{"formula": "URhIn", "sg": "P-62m", "xc": "HSE06", "remark": "doubtful: it includes the strain energy of another functional's geometry", "energy of formation [eV/atom]": -0.77}
{"formula": "Ta3Co5", "sg": "Cmmm", "xc": "SG4", "volume [Å³/atom]": 12.8}